Calculated properties

Calculations on O on As's site next to interstitial H in zinc-blende GaAs (F-43m) (charge +1, spin 1/2, about Cs symmetry, nucleus: As with 4 Ga at 2.45 Å, 6.09 Å from the atom with the most spin, mean of 2 alike) with DD-PBE0 on HSE06 geometries (remark: this charge is never the stable one; the sign means little, as η is near 1) yield a quadrupole coupling eQVzz/h of ⁷⁵As of -4.10 MHz.